Simulation summary

[PET-OMat-S (machine-learned potential)] HgCd2S2Se (P3m1): lowest optical-branch frequency at the BZ center (negative for an imaginary mode) = 26.95 1/cm
[MACE-MPA-0 (machine-learned potential)] Ga3In2As5 (Imm2): lowest optical-branch frequency at the BZ center (negative for an imaginary mode) = 45.53 1/cm
[MACE-MPA-0 (machine-learned potential)] NbTiZrN3 (Imm2): lowest optical-branch frequency at the BZ center (negative for an imaginary mode) = 61.05 1/cm
[PET-OMAD-S (machine-learned potential)] Si3C2Ge (Imm2): lowest optical-branch frequency at the BZ center (negative for an imaginary mode) = 182.8 1/cm
[PET-OMat-S (machine-learned potential)] B2NP (R3m): lowest optical-branch frequency at the BZ center (negative for an imaginary mode) = 292.6 1/cm
[DFT-PBEsol] MgCaC2N4 (C2/m): lowest optical-branch frequency at the BZ center (negative for an imaginary mode) = 170.2 1/cm, mean clamped-ion dielectric constant = 3.455
[PET-OMAD-S (machine-learned potential)] PdPtSi2 (Pmc21): lowest optical-branch frequency at the BZ center (negative for an imaginary mode) = 49.40 1/cm
[MEAM (force field)] Ni3CoFe2 (C2): lowest optical-branch frequency at the BZ center (negative for an imaginary mode) = 149.1 1/cm
[MACE-MPA-0 (machine-learned potential)] Fe2CaPAs (I4mm): lowest optical-branch frequency at the BZ center (negative for an imaginary mode) = 151.0 1/cm
[DFT-PBE] In2Sc3N5 (Immm): lowest optical-branch frequency at the BZ center (negative for an imaginary mode) = 104.8 1/cm
[MACE-MPA-0 (machine-learned potential)] PtPd3Ni2Si3 (Amm2): lowest optical-branch frequency at the BZ center (negative for an imaginary mode) = 76.11 1/cm
[PET-OMat-S (machine-learned potential)] TiAgGe (P-62m): lowest optical-branch frequency at the BZ center (negative for an imaginary mode) = 60.22 1/cm